Simulation summary

Q: What does HSE06 ΔSCF give for a Si atom (bonded to 1 F at 1.57 Å and 3 O at 1.62 to 1.64 Å; bonded to the added F; 3.8 Å into the amorphous SiO2 from the interface) at a Si dangling bond (backed by three O) with added F (charge 0; 4.0 Å into the amorphous SiO2 from the interface) in a stack of (001)Si/SiO2 structure (model no. 4) (remark: atoms' shifts narrowly missed their lab check; one small model of the interface; the frozen core made Si's shifts 12% too large in test molecules)?
A: The XPS binding-energy shift of Si 2p from the same atom's defect-free value is 0.93 eV.